Calculated properties

With PET-OMAD-S (machine-learned potential), we obtain for Mg2Cd3S4Se (space group Imm2) a formation energy of -0.92 eV/atom. Calculations on the magnesium tin zinc oxide MgSnZn2O4 (space group Imm2) with DFT-LDA (remark: doubtful: it includes the strain energy of another functional's geometry) yield a formation energy of -1.64 eV/atom. With PET-OMAD-S (machine-learned potential), we obtain for the lanthanum rhodium platinum germanide La2RhPt3Ge4 (space group P-4m2) a formation energy of -0.98 eV/atom. With HSE06 hybrid DFT, we obtain for C4HfNZr4 (space group I4/mmm) (remark: doubtful: it includes the strain energy of another functional's geometry) a formation energy of -1.24 eV/atom. Calculations on Mg2AgO6I (space group R3) (R3 order with 88% unlike pairs) with HSE06 hybrid DFT (remark: doubtful: it includes the strain energy of another functional's geometry) yield a formation energy of -1.31 eV/atom. Calculations on BiSbTe3 (space group C2/m) with r2SCAN+D3(BJ) yield a formation energy of -0.15 eV/atom. With r2SCAN meta-GGA, we obtain for the Ag-Rh-Cu-Al compound Ag3Rh3Cu6Al4 (space group Cm) a formation energy of -0.27 eV/atom. Calculations on the Ti-W-Al compound Ti3WAl2 (space group P4/mmm) with r2SCAN meta-GGA yield a formation energy of -0.33 eV/atom. Calculations on the lanthanum copper gold germanide LaCuAuGe2 (space group I-4m2) with r2SCAN+SOC yield a formation energy of -0.63 eV/atom. With PET-OMat-S (machine-learned potential), we obtain for the magnesium scandium nitride Mg4Sc2N (space group I4/mmm) a formation energy of -0.09 eV/atom. Calculations on the hafnium manganese carbide HfMnC (space group P-62m) with revTPSS (remark: doubtful: it includes the strain energy of another functional's geometry) yield a formation energy of -0.51 eV/atom. Calculations on the Au-Al compound Au5Al3 (space group Cmmm) with DFT (PBEsol) yield a formation energy of -0.30 eV/atom. With optB88-vdW, we obtain for GeIn2S4 (space group I-4m2) (remark: doubtful: it includes the strain energy of another functional's geometry) a formation energy of -0.50 eV/atom. Calculations on TiNbSn2As2 (space group P4mm) with TM (remark: doubtful: the cell isn't fully relaxed) yield a formation energy of -0.32 eV/atom. With SCAN, we obtain for the lead cadmium tin sulfide Pb2CdSnS4 (space group R-3m) (remark: doubtful: it includes the strain energy of another functional's geometry) a formation energy of -0.57 eV/atom. With DFT-LDA, we obtain for Hg3S2Se (space group R3m) a formation energy of -0.22 eV/atom.